DFT results

Q: What does r2SCAN on HSE06 geometries give for the C–Y complex (C_Al–Y_Al) in alpha-Al2O3 (R-3c) (charge 0, spin 1/2, about C1 symmetry, nucleus: O with 4 Al at 1.85 to 1.98 Å, 2.5 Å from the atom with the most spin) (remark: in a test radical the isotropic part was over 25% off the all-electron value)?
A: The ¹⁷O Fermi contact term is -13.2 MHz and the ¹⁷O dipolar hyperfine coupling T (A∥ = a_iso + 2T) is -4.25 MHz.

Task: estimate the ωB97M-V with measured sublimation enthalpies result for the reaction Ni(iPr-dad)2(g) + 9 HCHO(g) → Ni(s) + 7 CH3CCH(g) + 4 HCN(g) + 9 H2O(g) (iPr-dad: 1,4-diisopropyl-1,4-diazabutadiene) (remark: this method missed its lab check).
Answer: ΔH_rxn(298 K) 6.95 eV

Task: estimate the DFT-r2SCAN result for SiC (F-43m) (in tension along [210], other stresses relaxed) (remark: this method missed its lab check).
Answer: ideal tensile strength (ITS, first local maximum in true stress) 61.4 GPa and ideal strength normalized by Young's modulus 0.143

Q: What does r2SCAN+rVV10//rev-vdW-DF2 give for adsorbed NH2 on Mo(110) with preadsorbed I at 6.2 atoms/nm² (1.12 nm² cell) (remark: the same calculation in rev-vdW-DF2 missed its lab check on clean surfaces)?
A: The E_form using NH3 gas and H2 gas as references is -0.86 eV and the adsorption energy relative to that on the clean surface (positive = destabilized) is 0.44 eV.